Within HSE06, CaBAsO₅ (P3₁) is found to have a calculated Eg of 5.7 eV.
LiBH₄ (Cc) was studied in r²SCAN+rVV10, where its calculated Eg equals 6.9 eV.